Simulation summary

a-InGaZnO₄ (cooling rate 270 K/ps), Ga atom (bonded to 4 O; 3.71 Å from the defect) at an O vacancy holding one H (charge +1; as H on metal; the missing O was bonded to 2 In and 1 Zn; nearest metals Zn at 1.9 Å, In at 2.1 Å, In at 2.3 Å, Ga at 3.2 Å and Ga at 3.3 Å) by HSE06 on r2SCAN geometries (remark: such values missed their lab check; a learned potential made the glass) -> ⁷¹Ga QCC (C_Q) 19.6 MHz
YF₃(010) slab, reaction Y* + F* + HNMe2(g) → Y(NMe2)* + HF(g) at a top Y atom (originally bonded to 8 F), 1.66 nm² cell by rev-vdW-DF2//r2SCAN+rVV10 (remark: not checked against measurements) -> ΔE_uptake of the ligand 1.42 eV
MFM capacitor of tetragonal (P4mm) BaTiO₃ (001) with its Ir-terminated IrAl(001) top and bottom electrodes shorted, 16 cation planes thick, ending in TiO2 below and BaO above, CsCl-type IrAl strained to fit the film, abrupt single-domain model, polarized toward the top interface by LDA on r2SCAN+rVV10 geometries (remark: not checked against measurements; the electrode is strained by up to 6.2%; a band edge may be pinned at the Fermi level) -> through-thickness electric field in the film (positive along P, negative against it) 1.0 MV/cm
amorphous SiO2 with 4.1 OH per nm², reaction O-[C3H9Si]* + Hf(MeCp)2Me2 → O-Hf(MeCp)2Me* + [C3H9Si]Me (Hf(MeCp)2Me2 = dimethylbis(methylcyclopentadienyl)hafnium) at a full inhibitor layer of (dimethylamino)trimethylsilane (bound by SiMe3(NMe2) + H* → SiC3H9* + C2H7N; 2.8 per nm²), less one molecule per cell,, 1.45 nm² cell, gas at 10 Pa by transition-state theory on rev-vdW-DF2//r2SCAN+rVV10 (remark: not checked against measurements; a higher saddle may lie on the way; from a constrained structure, not a true saddle; one patch of a glass that a learned potential made; the slab has a lower form; with estimated vibrations) -> log10 of the net rate per site in s⁻¹ at 150 °C, ignoring competing reactions -35.3, log10 of the net rate per site in s⁻¹ at 250 °C, ignoring competing reactions -29.0, log10 of the net rate per site in s⁻¹ at 350 °C, ignoring competing reactions -24.7
Ni/NiSi₂(111) adlayer system with atomic Ni on the Si termination, 1.15 nm² cell by r2SCAN+rVV10//rev-vdW-DF2 (remark: not checked against measurements; the surface itself rearranges; lies above a mixture of thinner and denser layers in rev-vdW-DF2) -> adlayer formation energy per adsorbate at 7.8/nm², with bulk Ni as the reference state -0.14 eV, adlayer formation energy per adsorbate at 10.4/nm², with bulk Ni as the reference state -0.19 eV
CCHCHCHCC(a) → CCHCHCHC(a) + C(a) on the iridium (111) surface by r2SCAN+rVV10//rev-vdW-DF2 (remark: not checked against measurements) -> reaction energy E_rxn, non-interacting separate adsorbates -0.75 eV
gaseous SiCl3Br, name: bromotrichlorosilane by ωB97X-D3(BJ) -> vibrational zero-point energy 0.191 eV, lowest harmonic vibrational frequency 129 cm-1, harmonic wavenumber of the highest-frequency mode 633 cm-1
gaseous SnMe3F, name: fluorotrimethyltin by ωB97M-V without VV10//ωB97X-D3(BJ) -> molecular dipole moment 3.24 D